Relaxed structures from a DFT study of an ordered monolayer of the phosphonic acid C18H39O3P (R-PO(OH)2 → RPO3* + H2, R = octadecyl) on bare Al(111)

They can include metastable forms, forms that only their symmetry keeps from distorting, and reference structures, such as a clean host or a free molecule. Many lattices were held, and may come from another functional. Learned potentials proposed many of the starting structures, and made any amorphous part.

A slab (12 Al, 18 C, 37 H, 3 O and 1 P atoms), relaxed in rev-vdW-DF2 with the first 6 atoms held:
71
Lattice="-4.2304 -2.4424 0 0 -4.8848 0 0 0 54" pbc="T T F"
Al -2.82 -3.257 1
Al 0 -3.257 1
Al -1.41 -0.814 1
Al -1.41 -4.071 3.303
Al -2.82 -1.628 3.303
Al 0 -1.628 3.303
Al -2.817 -4.901 5.684
Al -0.014 -4.892 5.714
Al -1.413 -2.436 5.656
Al -2.799 -3.262 7.872
Al -0.011 -3.246 7.942
Al -3.604 -5.83 10.437
O -1.957 -5.289 10.882
O -3.753 -2.462 11.409
O -0.445 -2.373 11.462
P -0.757 -0.892 11.71
C -1.168 -0.78 13.466
H -2.145 -1.288 13.567
H -1.323 -4.601 13.723
H -4.103 -4.879 13.92
H -3.421 -3.312 14.369
C -0.129 -1.458 14.365
H -1.592 -2.2 15.768
C -0.609 -1.689 15.798
H -3.657 -5.916 16.026
H -0.782 -0.724 16.312
C -3.86 -4.989 16.598
H -2.886 -4.466 16.676
H -1.106 -3.423 17.912
C -0.118 -2.929 17.994
H -3.2 -2.312 18.095
H -0.287 -2.017 18.599
C -3.381 -6.302 18.723
H -2.396 -5.802 18.821
H -0.619 -4.801 20.002
C -3.865 -6.745 20.102
H -2.712 -3.687 20.166
H -4.043 -5.856 20.736
C -2.893 -2.802 20.807
H -1.91 -2.302 20.91
H -0.125 -1.322 22.079
H -2.216 -5.089 22.24
C -3.373 -3.263 22.182
H -3.555 -2.379 22.824
C -2.398 -4.205 22.882
H -1.415 -3.703 22.985
H -3.86 -5.167 24.154
C -2.878 -4.665 24.257
H -1.722 -1.608 24.324
H -3.061 -3.781 24.898
C -1.905 -5.606 24.963
H -0.923 -5.105 25.068
H -3.375 -6.561 26.231
C -2.392 -6.06 26.337
H -1.241 -3.006 26.423
H -2.577 -5.173 26.973
C -1.425 -2.115 27.053
H -0.442 -1.616 27.161
H -2.905 -3.059 28.317
C -1.924 -2.556 28.428
H -0.771 -4.384 28.551
H -2.118 -1.661 29.05
C -0.963 -3.484 29.167
H -4.213 -5.424 29.277
H -2.446 -4.423 30.425
C -1.474 -3.907 30.544
H -0.286 -0.842 30.724
H -1.684 -3.005 31.146
C -0.503 -4.811 31.298
H -3.774 -6.741 31.476
H -0.907 -5.115 32.277

A slab (28 Al, 36 C, 74 H, 6 O and 2 P atoms), relaxed in rev-vdW-DF2 with the first 14 atoms held:
146
Lattice="-9.8709 -2.4424 0 0 -4.8848 0 0 0 54" pbc="T T F"
Al -7.051 -5.699 1
Al -4.23 -5.699 1
Al -8.461 -3.257 1
Al -5.641 -3.257 1
Al -2.82 -3.257 1
Al 0 -3.257 1
Al -1.41 -0.814 1
Al -8.461 -6.513 3.303
Al -7.051 -4.071 3.303
Al -4.23 -4.071 3.303
Al -1.41 -4.071 3.303
Al -5.641 -1.628 3.303
Al -2.82 -1.628 3.303
Al 0 -1.628 3.303
Al -8.409 -4.868 5.618
Al -2.841 -4.892 5.633
Al -9.862 -2.474 5.561
Al -1.459 -2.423 5.596
Al -5.649 -4.877 5.653
Al -7.046 -2.448 5.683
Al -4.249 -2.432 5.654
Al -9.869 -5.692 7.748
Al -2.821 -3.312 7.936
Al -1.351 -0.779 8.01
Al -7.099 -5.745 8.107
Al -4.308 -5.67 8.059
Al -8.536 -3.233 8.15
Al -5.639 -3.235 8.118
O -2.769 -3.11 9.757
O -4.056 -5.811 9.902
O -1.513 -0.913 9.852
O -7.128 -5.547 9.955
O -8.377 -3.352 10
O -5.827 -3.364 9.97
P -2.775 -1.672 10.343
P -7.099 -4.089 10.487
H -1.414 -3.609 11.788
C -2.681 -1.88 12.113
H -5.843 -5.922 12.307
C -7.084 -4.151 12.288
H -0.539 -2.159 12.285
H -3.618 -2.383 12.41
C -1.461 -2.74 12.471
H -8.048 -4.609 12.576
H -4.961 -4.436 12.643
H -2.657 -0.892 12.604
H -7.092 -3.112 12.663
C -5.91 -4.964 12.856
H -0.343 -0.134 13.537
C -1.506 -3.234 13.912
H -9.261 -6.09 14.11
H -2.466 -3.763 14.083
C -0.355 -4.174 14.254
H -4.875 -2.169 14.294
C -6.041 -5.24 14.361
H -7.014 -5.734 14.554
H -1.51 -2.376 14.612
H -3.941 -5.625 14.743
H -6.071 -4.284 14.921
C -4.916 -1.243 14.901
H -9.162 -4.067 15.35
C -0.439 -4.704 15.681
H -1.41 -5.221 15.82
H -8.204 -2.697 15.921
C -9.177 -3.212 16.053
H -3.887 -3.452 16.164
H -0.453 -3.853 16.39
C -5.044 -1.635 16.375
H -6.019 -2.136 16.54
H -2.941 -2.056 16.685
C -3.915 -2.566 16.83
H -5.059 -5.612 17.009
H -8.141 -5.536 17.194
C -9.291 -3.725 17.485
H -0.395 -1.795 17.612
H -7.19 -4.16 17.761
C -8.165 -4.672 17.887
H -2.866 -4.847 18
H -9.315 -2.864 18.182
C -4.023 -3.038 18.282
H -4.994 -3.55 18.431
H -1.916 -3.466 18.551
C -2.888 -3.981 18.69
H -4.039 -2.161 18.959
H -7.145 -2.1 19.052
C -8.295 -5.172 19.323
H -9.271 -5.684 19.445
H -6.196 -5.606 19.611
C -7.171 -6.117 19.739
H -1.831 -1.406 19.837
H -8.324 -4.306 20.013
C -2.99 -4.483 20.131
H -3.961 -5 20.271
H -0.883 -4.912 20.398
C -1.855 -0.543 20.531
H -3.011 -3.619 20.823
H -6.148 -3.538 20.906
C -7.3 -6.61 21.178
H -8.275 -2.237 21.304
H -5.2 -2.157 21.463
C -6.174 -2.669 21.593
H -0.809 -2.862 21.685
H -7.327 -5.742 21.865
C -1.964 -1.051 21.97
H -2.937 -1.565 22.104
H -9.73 -3.926 22.244
C -0.833 -1.997 22.375
H -1.987 -5.072 22.663
H -5.137 -4.972 22.765
C -6.296 -3.163 23.033
H -7.269 -3.678 23.162
H -4.194 -3.586 23.317
C -5.166 -4.102 23.449
H -9.659 -6.749 23.554
H -6.325 -2.294 23.719
C -0.95 -2.496 23.816
H -1.922 -3.012 23.946
H -8.718 -5.363 24.108
C -9.691 -5.878 24.237
H -0.98 -1.628 24.503
H -4.122 -1.513 24.639
C -5.288 -4.59 24.891
H -6.259 -5.108 25.019
H -3.185 -5.006 25.186
C -4.156 -5.523 25.318
H -8.642 -3.288 25.442
H -5.323 -3.718 25.572
C -9.815 -6.366 25.681
H -0.914 -4.445 25.808
H -7.712 -6.774 25.984
C -8.681 -2.409 26.116
H -9.855 -5.493 26.36
H -3.076 -2.93 26.524
C -4.277 -1.123 26.763
H -5.245 -1.645 26.889
H -2.163 -1.524 27.108
C -3.132 -2.045 27.179
H -7.582 -4.679 27.346
H -4.318 -5.133 27.439
C -8.805 -2.884 27.564
H -9.767 -3.417 27.69
H -6.688 -3.263 27.939
C -7.654 -3.792 27.997
H -8.858 -6.889 28.232
H -3.247 -2.4 28.216
H -7.781 -4.144 29.033

A slab (28 Al, 36 C, 74 H, 6 O and 2 P atoms), relaxed in rev-vdW-DF2 with the first 14 atoms held:
146
Lattice="-5.6405 -4.8848 0 1.4101 -7.3272 0 0 0 54" pbc="T T F"
Al -4.23 -10.584 1
Al -2.82 -8.141 1
Al 0 -8.141 1
Al -4.23 -5.699 1
Al -1.41 -5.699 1
Al -2.82 -3.257 1
Al 0 -3.257 1
Al -4.23 -8.956 3.303
Al -1.41 -8.956 3.303
Al -2.82 -6.513 3.303
Al 0 -6.513 3.303
Al -4.23 -4.071 3.303
Al -1.41 -4.071 3.303
Al 0 -1.628 3.303
Al -2.859 -9.756 5.582
Al -2.833 -4.944 5.591
Al -1.375 -2.463 5.573
Al -1.414 -7.336 5.685
Al -5.635 -4.882 5.682
Al -0.011 -4.918 5.718
Al -4.242 -7.35 5.77
Al -2.82 -3.283 7.791
Al -0.001 -8.243 7.907
Al -4.139 -10.563 8.134
Al -2.77 -8.206 8.115
Al -4.22 -5.65 8.093
Al -1.483 -5.661 8.114
Al -0.069 -3.317 8.168
O -0.054 -8.046 9.711
O -4.173 -5.864 9.935
O -4.362 -10.788 9.976
O -2.981 -8.115 9.963
O -1.245 -5.82 9.956
O 0.13 -3.136 10.013
P -0.012 -6.655 10.392
P -4.208 -7.314 10.48
H -1.367 -1.84 11.893
H -1.587 -8.554 11.963
C -0.063 -7.015 12.157
C -4.155 -7.249 12.283
C -0.591 -8.436 12.422
H -3.866 -9.377 12.535
H 0.962 -6.892 12.549
H -3.133 -6.927 12.557
H -4.838 -6.442 12.601
H -0.692 -6.252 12.646
H 0.092 -3.971 12.589
C -4.532 -8.587 12.928
H -1.892 -3.586 13.631
H -2.142 -10.33 13.72
C -0.647 -8.773 13.908
C -2.547 -2.871 14.167
H -1.305 -8.054 14.436
H -1.054 -1.314 14.361
C -4.489 -8.588 14.461
H -4.368 -10.739 14.574
H -0.366 -5.218 14.666
H -3.459 -8.381 14.811
H 0.524 -2.882 14.856
C 0.667 -5.043 15.021
H -2.518 -5.38 15.411
H -4.153 -4.724 15.529
C -2.594 -3.225 15.65
C -3.131 -4.625 15.944
H -1.578 -3.126 16.082
H -1.805 -9.806 16.183
H 0.75 -7.362 16.45
C 0.689 -5.204 16.541
H -0.876 -6.694 16.557
H -3.921 -9.958 16.922
C 0.152 -6.578 16.954
H 0.086 -4.407 17.016
H -3.109 -7.102 17.268
H -4.734 -6.421 17.383
C -3.152 -4.942 17.438
C -3.706 -6.323 17.783
H -2.127 -4.848 17.845
H -3.75 -4.17 17.962
H -1.24 -1.685 18.26
H -1.449 -8.326 18.384
C 0.138 -6.856 18.456
C -0.423 -8.241 18.79
H 1.164 -6.764 18.862
H -0.46 -6.08 18.973
H -3.693 -8.754 19.155
C -3.714 -6.595 19.287
H 0.331 -3.172 19.277
C -4.276 -7.963 19.665
H -2.683 -6.5 19.681
H -4.3 -5.804 19.797
H -1.84 -3.39 20.075
H -2.044 -10.018 20.206
C -0.444 -8.56 20.285
C -2.425 -2.615 20.608
H -0.826 -1.157 20.691
H -1.032 -7.787 20.818
H -4.269 -10.383 21.028
C -4.276 -8.225 21.171
H -0.239 -4.79 21.157
C 0.795 -4.707 21.545
H -3.242 -8.137 21.559
H -4.854 -7.431 21.682
H -2.438 -5.09 21.924
H -4.049 -4.38 22.049
C -2.441 -2.929 22.105
C -3.018 -4.304 22.447
H -1.411 -2.855 22.504
H -1.611 -9.476 22.635
H 0.789 -7.142 22.886
H -0.82 -6.428 23.003
C 0.792 -4.984 23.047
H -3.815 -9.795 23.438
C 0.21 -6.352 23.404
H 0.219 -4.192 23.567
H -3.035 -6.754 23.801
H -4.644 -6.038 23.915
C -3.032 -4.593 23.949
C -3.613 -5.96 24.313
H -2 -4.517 24.344
H -3.608 -3.801 24.466
H -1.222 -1.468 24.735
H -1.421 -8.081 24.85
C 0.192 -6.638 24.904
C -0.392 -8.006 25.253
H 1.222 -6.564 25.303
H -0.386 -5.848 25.421
H -3.629 -8.395 25.675
C -3.63 -6.234 25.818
H 0.402 -2.798 25.781
C -4.21 -7.601 26.184
H -2.6 -6.154 26.216
H -4.209 -5.441 26.328
H -1.826 -3.146 26.593
H -2.033 -9.758 26.724
C -0.413 -8.298 26.753
C -2.404 -2.345 27.082
H -0.795 -0.895 27.152
H -0.993 -7.511 27.27
H -4.223 -10.059 27.586
C -4.235 -7.876 27.689
H -0.208 -4.464 27.684
C 0.829 -4.362 28.044
H -3.208 -7.791 28.09
H -4.821 -7.086 28.193
H -2.406 -2.543 28.166
H 0.822 -4.528 29.133

A slab (28 Al, 36 C, 74 H, 6 O and 2 P atoms), relaxed in rev-vdW-DF2 with the first 14 atoms held:
146
Lattice="-9.8709 -2.4424 0 0 -4.8848 0 0 0 54" pbc="T T F"
Al -7.051 -5.699 1
Al -4.23 -5.699 1
Al -8.461 -3.257 1
Al -5.641 -3.257 1
Al -2.82 -3.257 1
Al 0 -3.257 1
Al -1.41 -0.814 1
Al -8.461 -6.513 3.303
Al -7.051 -4.071 3.303
Al -4.23 -4.071 3.303
Al -1.41 -4.071 3.303
Al -5.641 -1.628 3.303
Al -2.82 -1.628 3.303
Al 0 -1.628 3.303
Al -8.409 -4.885 5.572
Al -5.629 -4.875 5.619
Al -4.247 -2.444 5.617
Al -1.467 -2.429 5.565
Al -0.002 -0.043 5.566
Al -2.821 -4.879 5.748
Al -7.038 -2.434 5.74
Al -0.033 -3.262 7.721
Al -4.298 -5.728 8.033
Al -8.546 -3.308 7.999
Al -7.091 -5.639 8.072
Al -2.829 -3.193 8.058
Al -1.357 -0.862 8.1
Al -5.635 -3.28 8.155
O -8.452 -3.17 9.83
O -7.2 -5.861 9.915
O -4.082 -5.597 9.862
O -2.776 -3.42 9.902
O -1.536 -0.736 9.946
O -5.911 -3.159 10.008
P -2.819 -4.884 10.414
P -7.219 -2.44 10.43
H -8.516 -4.307 12.019
H -3.926 -1.917 12.091
C -2.963 -4.87 12.199
C -7.479 -2.42 12.207
H -8.28 -6.555 12.331
H -3.792 -4.164 12.385
H -2.05 -4.423 12.629
H -6.583 -2.016 12.708
C -7.939 -3.765 12.79
C -3.295 -1.355 12.804
H -2.369 -1.944 12.932
H -7.061 -4.394 13.026
H -9.685 -2.946 13.744
H -9.856 -5.461 13.817
H -4.936 -5.467 13.958
C -8.821 -3.579 14.027
H -5.024 -3.127 13.959
C -4.042 -1.214 14.131
C -9.342 -4.888 14.614
C -4.495 -2.54 14.734
H -8.274 -3.014 14.807
H -8.49 -5.516 14.939
H -3.424 -5.545 14.865
H -3.615 -3.145 15.022
H -1.296 -1.637 15.444
H -1.444 -4.147 15.603
H -6.288 -1.738 15.626
H -6.435 -4.257 15.703
C -0.435 -2.243 15.784
C -5.425 -2.363 15.932
C -0.947 -3.548 16.391
C -5.938 -3.679 16.506
H -9.809 -4.087 16.572
H -0.087 -4.158 16.732
H -4.909 -1.788 16.726
H -5.083 -4.297 16.837
H -2.773 -2.729 17.215
H -7.766 -2.866 17.326
H -7.934 -5.379 17.442
H -2.925 -5.241 17.374
C -1.914 -3.338 17.556
C -6.913 -3.487 17.665
C -7.44 -4.796 18.243
C -2.431 -4.64 18.164
H -1.417 -2.739 18.342
H -1.574 -5.251 18.51
H -6.422 -2.903 18.468
H -6.589 -5.416 18.585
H -4.261 -3.819 18.975
H -9.271 -3.974 19.052
H -4.411 -1.449 19.14
H -9.437 -6.488 19.2
C -3.405 -4.428 19.323
C -8.418 -4.591 19.398
C -3.925 -5.728 19.931
C -8.943 -5.894 19.993
H -2.912 -3.827 20.111
H -7.927 -3.998 20.195
H -8.09 -6.508 20.341
H -3.07 -1.451 20.288
H -5.764 -4.906 20.721
H -0.899 -2.619 20.797
H -5.917 -2.533 20.906
H -1.068 -5.132 20.97
C -4.908 -5.511 21.08
C -0.047 -3.234 21.148
C -5.431 -1.922 21.694
C -0.574 -4.529 21.757
H -9.424 -5.075 21.937
H -4.423 -4.904 21.868
H -9.594 -2.698 22.112
H -4.578 -2.529 22.056
H -7.268 -5.973 22.476
H -2.401 -3.684 22.548
H -7.435 -3.595 22.688
C -6.414 -1.693 22.84
H -2.58 -1.308 22.758
C -1.55 -4.296 22.908
C -6.942 -2.981 23.467
C -2.082 -0.697 23.535
H -5.927 -5.965 23.622
H -1.057 -3.686 23.69
H -6.091 -3.589 23.832
H -1.233 -1.307 23.898
H -8.768 -7.01 24.248
H -3.904 -4.718 24.315
H -8.965 -4.622 24.496
C -7.918 -2.731 24.616
H -4.09 -2.338 24.578
C -3.054 -5.326 24.685
C -8.452 -4.007 25.262
C -3.588 -1.712 25.34
H -7.422 -2.113 25.387
H -2.556 -4.703 25.453
H -7.605 -4.623 25.622
H -2.741 -2.314 25.718
H -5.408 -5.718 26.104
H -0.38 -0.677 26.062
H -0.594 -3.198 26.331
C -9.409 -3.736 26.423
H -5.592 -3.349 26.428
C -4.559 -1.431 26.487
C -0.074 -2.567 27.071
H -4.057 -5.678 27.238
H -8.889 -3.124 27.183
C -5.083 -2.698 27.157
H -9.126 -5.612 27.497
H -4.259 -3.28 27.599
H -0.786 -2.345 27.882
H -5.802 -2.468 27.96

A slab (16 Al, 18 C, 37 H, 3 O and 1 P atoms), relaxed in rev-vdW-DF2 with the first 8 atoms held:
75
Lattice="-5.6405 0 0 0 -4.8848 0 0 0 54" pbc="T T F"
Al -2.82 -3.257 1
Al 0 -3.257 1
Al -4.23 -0.814 1
Al -1.41 -0.814 1
Al -4.23 -4.071 3.303
Al -1.41 -4.071 3.303
Al -2.82 -1.628 3.303
Al 0 -1.628 3.303
Al -4.202 -2.408 5.626
Al -1.441 -2.416 5.633
Al -0.004 -0.021 5.62
Al -2.83 -4.866 5.85
Al -5.623 -3.243 7.801
Al -2.816 -3.166 8.065
Al -1.339 -0.836 8.121
Al -4.292 -0.829 8.2
O -2.779 -3.376 9.896
O -4.068 -0.664 10.049
O -1.519 -0.689 9.96
P -2.77 -4.815 10.479
H -1.028 -3.216 11.856
C -2.639 -4.626 12.255
H -0.495 -4.747 12.561
H -3.482 -3.977 12.554
C -1.287 -3.978 12.616
H -2.777 -0.721 12.744
H -5.186 -2.125 13.53
C -1.295 -3.31 13.991
H -2.051 -2.499 13.993
C -5.572 -2.732 14.374
H -4.851 -3.562 14.511
H -1.624 -4.03 14.765
H -3.77 -0.806 15.226
H -0.647 -1.018 15.48
C -5.606 -1.876 15.639
C -4.231 -1.362 16.066
H -3.562 -2.223 16.263
H -0.41 -2.462 16.469
H -2.402 -4.333 16.924
H -4.921 -4.469 17.091
C -4.277 -0.46 17.3
C -2.899 -4.867 17.758
H -2.259 -0.86 17.976
H -4.77 -1.003 18.131
H -1.059 -2.959 18.605
H -3.579 -3.072 18.761
C -2.945 -3.953 18.982
C -1.564 -3.484 19.441
H -0.932 -4.365 19.667
H -3.447 -4.482 19.816
H -5.359 -1.571 20.283
H -2.237 -1.68 20.433
C -1.606 -2.562 20.659
C -0.225 -2.093 21.119
H -5.235 -2.975 21.349
H -2.112 -3.085 21.496
H -4.025 -0.176 21.973
H -0.9 -0.287 22.105
C -0.273 -1.17 22.336
C -4.534 -0.705 22.803
H -3.903 -1.589 23.026
H -0.785 -1.691 23.168
H -2.702 -3.668 23.665
H -5.216 -3.797 23.806
C -4.582 -4.677 24.029
C -3.203 -4.208 24.493
H -2.567 -0.204 24.706
H -5.087 -0.323 24.86
H -1.351 -2.283 25.383
H -3.883 -2.426 25.511
C -3.248 -3.306 25.727
C -1.863 -2.846 26.181
H -1.223 -3.707 26.436
H -3.75 -3.846 26.551
H -1.92 -2.194 27.067

A slab (16 Al, 18 C, 37 H, 3 O and 1 P atoms), relaxed in rev-vdW-DF2 with the first 8 atoms held:
75
Lattice="2.8203 4.8848 0 -2.8203 4.8848 0 0 0 54" pbc="T T F"
Al 0 1.628 1
Al -1.41 4.071 1
Al 1.41 4.071 1
Al 0 6.513 1
Al 0 3.257 3.303
Al -1.41 5.699 3.303
Al 1.41 5.699 3.303
Al 0 8.141 3.303
Al -1.386 7.343 5.623
Al 1.386 7.344 5.622
Al -0.001 9.744 5.622
Al 0.004 4.897 5.882
Al -0.01 1.617 7.808
Al -1.479 4.019 8.15
Al 1.464 4.03 8.2
Al -0.017 6.572 8.268
O -1.28 4.101 9.982
O 1.257 4.138 10.039
O -0.044 6.311 10.118
P -0.034 4.824 10.559
H -0.238 2.5 11.984
C -0.124 4.645 12.339
H -1.15 4.944 12.614
H 1.249 3.022 12.779
C 0.156 3.188 12.755
H 0.57 5.356 12.819
H -0.268 0.705 13.753
H -1.582 2.908 13.998
C -0.481 2.831 14.099
C -0.114 1.427 14.58
H -1.851 6.273 14.813
H -0.195 3.574 14.869
H -0.661 8.618 15.446
H 0.822 5.879 15.546
C 1.902 5.854 15.796
C 2.275 4.452 16.281
H -2.29 4.429 16.548
H -0.786 1.694 16.623
H -1.103 6.744 17.134
H 0.37 3.997 17.202
C 1.445 3.981 17.475
C -1 7.468 17.967
H 0.073 7.453 18.245
H 1.553 4.705 18.306
H -1.55 4.875 18.825
H -0.09 2.12 18.874
C 0.982 2.111 19.155
C -1.459 5.602 19.655
H -0.388 5.595 19.943
H 1.079 2.839 19.985
H 2.266 5.135 20.549
H 0.807 7.892 20.513
C -2.304 5.129 20.838
C -1.926 3.736 21.343
H -0.857 3.73 21.636
H -2.215 5.858 21.668
H 1.795 3.269 22.229
H 0.339 6.028 22.212
C 0.043 8.152 22.523
C 0.423 6.762 23.037
H 1.491 6.761 23.332
H 0.127 8.884 23.349
H -0.126 4.175 23.92
H -1.497 6.299 23.921
C -0.43 6.299 24.219
C -0.05 4.914 24.743
H 1.015 4.916 25.048
H -0.348 7.037 25.041
H -0.604 2.307 25.634
H -1.974 4.45 25.613
C -0.91 4.45 25.919
C -0.521 3.063 26.432
H -0.832 5.188 26.74
H 0.524 3.052 26.786
H -1.162 2.742 27.268

A slab (16 Al, 18 C, 37 H, 3 O and 1 P atoms), relaxed in rev-vdW-DF2 with the first 8 atoms held:
75
Lattice="-5.6405 0 0 0 -4.8848 0 0 0 54" pbc="T T F"
Al -2.82 -3.257 1
Al 0 -3.257 1
Al -4.23 -0.814 1
Al -1.41 -0.814 1
Al -4.23 -4.071 3.303
Al -1.41 -4.071 3.303
Al -2.82 -1.628 3.303
Al 0 -1.628 3.303
Al -5.633 -0.014 5.616
Al -2.82 -4.877 5.73
Al -4.192 -2.403 5.665
Al -1.439 -2.408 5.667
Al -5.63 -3.242 7.818
Al -2.82 -3.278 8.05
Al -1.355 -0.777 8.087
Al -4.293 -0.777 8.174
O -2.787 -3.095 9.885
O -1.526 -0.892 9.929
O -4.077 -0.918 10.028
P -2.776 -1.648 10.456
H -1.013 -3.222 11.799
C -2.626 -1.826 12.231
H -3.464 -2.471 12.548
H -0.479 -1.7 12.52
C -1.268 -2.472 12.572
H -2.754 -0.842 12.714
H -5.164 -4.347 13.443
H -2.022 -3.967 13.935
C -1.264 -3.16 13.935
C -5.541 -3.748 14.298
H -4.814 -2.924 14.44
H -1.581 -2.449 14.723
H -3.748 -0.814 15.115
H -0.62 -0.585 15.387
C -5.572 -4.619 15.552
C -4.2 -0.265 15.964
H -3.522 -4.297 16.169
H -0.366 -4.04 16.391
H -2.387 -2.209 16.793
H -4.902 -2.048 16.97
C -4.249 -1.18 17.187
C -2.874 -1.675 17.633
H -2.224 -0.806 17.855
H -4.733 -0.642 18.026
H -1.046 -3.598 18.467
H -3.563 -3.473 18.624
C -2.924 -2.596 18.851
C -1.546 -3.074 19.305
H -0.908 -2.196 19.532
H -3.424 -2.069 19.688
H -5.343 -0.102 20.141
H -2.221 -4.879 20.292
C -1.59 -3.998 20.521
C -0.209 -4.466 20.978
H -5.219 -3.585 21.208
H -2.096 -3.477 21.358
H -4.001 -1.492 21.827
H -0.879 -1.391 21.961
C -0.253 -0.507 22.193
C -4.513 -0.968 22.659
H -3.886 -0.084 22.886
H -0.766 -4.873 23.027
H -2.67 -2.878 23.517
H -5.187 -2.771 23.651
C -4.56 -1.887 23.88
C -3.179 -2.349 24.347
H -2.551 -1.465 24.571
H -5.071 -1.363 24.712
H -1.305 -4.249 25.231
H -3.843 -4.149 25.345
C -3.222 -3.262 25.573
C -1.833 -3.706 26.033
H -1.21 -2.838 26.305
H -3.736 -2.736 26.399
H -1.885 -4.372 26.908
